HSE06 predicts that Ag$_{2}$Se(010) [Pnma, orthorhombic] (7.2 Å film) has a conduction band minimum below the vacuum level of 4.6 eV.

EV93 gives CsCNSe(010) [Pnma, orthorhombic] (9.5 Å film) a conduction band minimum below the vacuum level of 1.3 eV.

HSE06 gives Rb$_{2}$HOBr(010) [P2$_{1}$/m, monoclinic] (8.8 Å film) a conduction band minimum below the vacuum level of 1.2 eV.

r2SCAN gives H$_{2}$MnOCl$_{2}$(100) [Pnma, orthorhombic] (8.9 Å film) a conduction band minimum below the vacuum level of 3.0 eV.

r2SCAN gives Ba$_{2}$CaF$_{6}$(010) [Immm, orthorhombic] (8.9 Å film) a conduction band minimum below the vacuum level of 3.2 eV.

HSE06 predicts that TeSO$_{4}$(100) [Ima2, orthorhombic] (9.9 Å film) has a conduction band minimum below the vacuum level of 4.0 eV.

LDA predicts that the (100) facet of avogadrite (KBF$_{4}$) [Pnma, orthorhombic] (13.0 Å film) has a conduction band minimum below the vacuum level of 1.1 eV.

PBEsol predicts that the (101) surface of BaIn2Te4 [P4/nbm] (5.4 Å film) has a conduction band minimum below the vacuum level of 3.6 eV.

TASK gives the (100) surface of Ag2SnSTe2 [Cmc21] (13.2 Å film) a conduction band minimum below the vacuum level of 4.1 eV.

r2SCAN gives PtTe(101) [P4$_{2}$/mmc, tetragonal] (10.2 Å film) a conduction band minimum below the vacuum level of 5.0 eV.

TASK predicts that BiSO$_{3}$F(110) [P2$_{1}$/m, monoclinic] (7.6 Å film) has a conduction band minimum below the vacuum level of 1.9 eV.

PBEsol predicts that the (010) surface of TmSeO3Cl [Pnma] (6.9 Å film) has a conduction band minimum below the vacuum level of 6.7 eV.